DFT results

Mg(ClO4)2·2H2O (C2/m) | r2SCAN+rVV10 | effective hole mass parallel to b 3.4 mₑ | out-of-plane hole effective mass (⊥ ab) 10 mₑ | hole effective mass along [100] 30 mₑ
sodium silver thorium telluride (Na2Ag2ThTe4) (C2/m, monoclinic) | r2SCAN+rVV10 | effective hole mass parallel to b 0.21 mₑ | effective hole mass 21° away from the [10−1] direction 1.6 mₑ | effective hole mass 17° away from the [101] direction 2.5 mₑ